DFT results

Bi2LaNa3S6 (space group C2/m, No. 12) / r2SCAN / stiffness matrix element C44 23.9 GPa / stiffness matrix element C55 24.2 GPa / stiffness matrix element C66 31.4 GPa / stiffness matrix element C15 -5.4 GPa / stiffness matrix element C25 4.7 GPa / stiffness matrix element C35 -0.2 GPa
Ag3PF6Br2 (space group C2/m, No. 12) / r2SCAN / stiffness matrix element C11 46.7 GPa / stiffness matrix element C12 26.6 GPa / stiffness matrix element C13 15.2 GPa / stiffness matrix element C22 31.4 GPa / stiffness matrix element C23 19.7 GPa / stiffness matrix element C33 27.6 GPa
Al3CuNi2Hf3 (space group P-62m, No. 189) / r2SCAN / stiffness matrix element C11 246 GPa / stiffness matrix element C12 63.2 GPa / stiffness matrix element C13 148 GPa / stiffness matrix element C33 152 GPa / stiffness matrix element C44 119 GPa
Al5Co6Ti (space group Cmmm, No. 65) / r2SCAN / stiffness matrix element C11 358 GPa / stiffness matrix element C12 55.3 GPa / stiffness matrix element C13 107 GPa / stiffness matrix element C22 359 GPa / stiffness matrix element C23 106 GPa / stiffness matrix element C33 351 GPa
Rb2PtTe2 (space group Immm) / r²SCAN+rVV10 / stiffness matrix element C11 86.8 GPa / stiffness matrix element C12 19.0 GPa / stiffness matrix element C13 11.6 GPa / stiffness matrix element C22 37.1 GPa / stiffness matrix element C23 15.7 GPa / stiffness matrix element C33 42.4 GPa
AgZn3InS5 (space group P1) / r2SCAN / stiffness matrix element C45 0.0 GPa / stiffness matrix element C46 0.0 GPa / stiffness matrix element C56 0.0 GPa
Al2Cu2Te3S (space group C2, No. 5) / r²SCAN+rVV10 / stiffness matrix element C44 38.4 GPa / stiffness matrix element C55 26.6 GPa / stiffness matrix element C66 41.4 GPa / stiffness matrix element C15 -10.9 GPa / stiffness matrix element C25 1.4 GPa / stiffness matrix element C35 9.6 GPa
Zr4SiTe2 (space group I4/mcm, No. 140) / r2SCAN / stiffness matrix element C11 140 GPa / stiffness matrix element C12 54.9 GPa / stiffness matrix element C13 49.6 GPa / stiffness matrix element C33 193 GPa / stiffness matrix element C44 44.9 GPa / stiffness matrix element C66 58.6 GPa
Sc2GaSb (space group Cmcm) / r2SCAN / stiffness matrix element C44 32.5 GPa / stiffness matrix element C55 76.4 GPa / stiffness matrix element C66 28.8 GPa
LuSBr (space group Pmmn, No. 59) / r²SCAN+rVV10 / stiffness matrix element C44 13.4 GPa / stiffness matrix element C55 14.6 GPa / stiffness matrix element C66 28.6 GPa
Ba(AsF6)2 (space group P1) / r²SCAN+rVV10 / stiffness matrix element C11 36.1 GPa / stiffness matrix element C12 15.5 GPa / stiffness matrix element C13 10.7 GPa / stiffness matrix element C22 41.0 GPa / stiffness matrix element C23 8.6 GPa / stiffness matrix element C33 32.2 GPa
PdSc2Ge (space group P21/m, No. 11) / r2SCAN / stiffness matrix element C44 69.3 GPa / stiffness matrix element C55 41.9 GPa / stiffness matrix element C66 76.6 GPa / stiffness matrix element C15 16.0 GPa / stiffness matrix element C25 2.5 GPa / stiffness matrix element C35 -6.3 GPa
C11H14Ag2I3NS2 (space group P-1, No. 2) / r²SCAN+rVV10 / stiffness matrix element C44 7.8 GPa / stiffness matrix element C55 4.4 GPa / stiffness matrix element C66 6.7 GPa / stiffness matrix element C14 0.1 GPa / stiffness matrix element C15 -0.3 GPa / stiffness matrix element C16 0.3 GPa
PtPd5Mn4 (space group C2/m, No. 12) / r2SCAN / stiffness matrix element C11 264 GPa / stiffness matrix element C12 114 GPa / stiffness matrix element C13 89.2 GPa / stiffness matrix element C22 214 GPa / stiffness matrix element C23 126 GPa / stiffness matrix element C33 266 GPa
C7H4BClF3KO (space group P21/c) / r²SCAN+rVV10 / stiffness matrix element C46 1.3 GPa
Cr2Er2C3 (space group C2/m, No. 12) / r2SCAN / stiffness matrix element C11 268 GPa / stiffness matrix element C12 95.8 GPa / stiffness matrix element C13 108 GPa / stiffness matrix element C22 272 GPa / stiffness matrix element C23 105 GPa / stiffness matrix element C33 301 GPa